Simulation summary

When Br_Te (site 6 of 7) in VMo3SeTe7 [P3m1, #156] (1 of 21 replaced) is calculated with r²SCAN, the calculated electronic gap between occupied and empty levels is 0.000 eV.

When As_P in Sn2HgMgP4 [I-4, #82] (1 of 16 replaced) is calculated with HISS, the calculated widest gap in the density of states around EF is 1.730 eV and the calculated electronic gap between occupied and empty levels is 1.730 eV.

When Cd_Zn (site 3 of 3) in SnZn5Ti2 [Pbam, #55] (1 of 20 replaced) is calculated with r2SCAN+SOC, the density of states N(E) averaged over approximately EF ± 0.4 eV is 0.408 states/eV per atom.

When Cu4Si [I4/m, #87] is calculated with HSEsol, the calculated VBM–CBM gap is 0.00 eV.

When Te_S (site 1 of 3) in Zn2Mg2S3Se [Pm, #6] (1 of 12 replaced) is calculated with HSE, the calculated widest gap in the density of states around EF is 3.246 eV and the calculated electronic gap between occupied and empty levels is 3.246 eV.

When Hg substituting for Ga (site 2 of 2) in Ga3BP4 [P-4m2] (1 in 12) is calculated with PBEsol+U (remark: doubtful), the net magnetic moment of the simulation cell (spin only) is 0.003 μB and the largest on-site spin moment is 0.000 μB.

We ran MS2 on a neutral As vacancy (site 3 of 4) in InAl5P2As4 [Pm] (24-atom cell, from the pure elements) (remark: doubtful: it includes the strain energy of another functional's geometry) and found that its formation energy E_f is 3.58 eV.

We ran r2SCAN+SOC on v_Sn^0 (site 2 of 6) in Sn6Ge3Si [Cm, #8] (simulation box of 30 atoms) and found that its density of states N(E) averaged over approximately EF ± 0.4 eV is 0.241 states/eV per atom.

We ran r2SCAN+D4 on AlSb [F-43m, #216] and found that its ε∞ (isotropic average) is 10.22, its directionally averaged long-wavelength refractive index is 3.197 and its extraordinary minus ordinary refractive index is 0.000. Experimentally, it has an electronic permittivity of 10.24 (zincblende, from refractive index) and a refractive index of 3.5 (at the band-gap energy).

When Ga_i^0 in Al4Ga2PdY [P4/mmm, #123] (32-atom cell, μi = μi(pure element)) is calculated with GGA-PBEsol, the formation energy E_f is 1.89 eV.

When the (100) face of Rh2KP2 [I4/mmm, #139] (7.8 Å thin film) is calculated with r²SCAN, the average nearest-neighbor distance ⟨dNN⟩ is 2.508 Å, the slab thickness between the outermost nuclei is 6.306 Å and the shortest interatomic distance is 2.225 Å.

We ran HSE on the (100) face of Zn2CdMg2S5 [I-4m2, #119] (7.8 Å thin film) and found that its calculated VBM–CBM gap is 3.40 eV.

We ran HSE06+D3(BJ) on Ta4Se7S [Cm, #8] and found that its mean atomic volume is 20.1 Å³ per atom.

We ran HSE on the (001) face of Al4GaN5 [Immm, #71] (14.4 Å thin film) and found that its calculated min. direct gap is 2.338 eV.

We ran PET-OMAD-S (machine-learned potential) on HgSnS2 [R-3m, #166] (remark: without LO-TO splitting) and found that its highest-frequency Γ mode without LO–TO splitting is 334 cm⁻¹.

We ran EAM (force field) on Au2Cu2Pd [C2/m, #12] and found that its compression modulus is 148 GPa.

We ran GGA-PBEsol on a neutral Ni vacancy in TaNi4P2 [P42/mnm] (28-atom cell) and found that its density of states N(E) averaged over approximately EF ± 0.4 eV is 0.652 states/eV per atom.

When Zr3TiN4H4 [I4mm] is calculated with r²SCAN, the mean atomic volume is 11.2 Å³ per atom.

When As_S in SnCuAg2S4 [I-4, #82] (6.25% As-doped) is calculated with r²SCAN, the density of states N(E) averaged over approximately EF ± 0.4 eV is 0.523 states/eV per atom.

We ran r²SCAN on v_La^0 (17-fold site) in Zn4PtRhLa2 [Amm2, #38] (32-atom cell, μi = μi(pure element)) and found that its formation energy E_f is 3.56 eV.

We ran HSEsol+SOC on Ga2ScY5O2 [Amm2, #38] (remark: doubtful: it includes the strain energy of another functional's geometry) and found that its excess enthalpy over a mechanical mixture of Cmcm Y3GaO and Cmcm Sc3GaO is 9.568 meV atom⁻¹.

When SrPdZnGa [R3m] is calculated with vdW-DF2, the density of states N(E) averaged over approximately EF ± 0.4 eV is 0.485 states/eV per atom.

When TaW2SnS8 [Cm] is calculated with DFT-LDA (remark: doubtful: it includes the strain energy of another functional's geometry), the formation energy is -0.84 eV atom⁻¹.

When the (11-20) face of AlCoRh2 [P3m1, #156] (8.0 Å thin film) is calculated with r²SCAN, the density of states N(E) averaged over approximately EF ± 0.2 eV is 0.851 states/eV per atom, the spin polarization near the Fermi level is -2.76 % and the largest on-site spin moment is 1.984 μB.